Computed values

At the DFT-HSE06 level, cadmium substituting for lanthanum (site 2 of 2) in triclinic W2La2O9 (P-1) (1 in 4) shows a calculated largest gap near EF of 2.227 eV, a calculated electronic gap between occupied and empty levels of 2.081 eV, a net magnetic moment of the simulation cell (spin only) of 1 Bohr magnetons and a highest spin magnetic moment among all atomic sites of 0.483 Bohr magnetons.
At the MS1 level, Pd substituting for Bi (5-fold site) in HP-Bi2O3 (P31c) (6.25% Pd) shows a calculated largest gap near EF of 1.010 eV and a calculated electronic gap between occupied and empty levels of 1.010 eV. Measurements on undoped Bi2O3 (cubic) find a band gap of 2.9 eV (300 K, approximate).